Within r²SCAN, ErCo2Si2 [I4/mmm] is found to have an E_f of -0.78 eV atom⁻¹.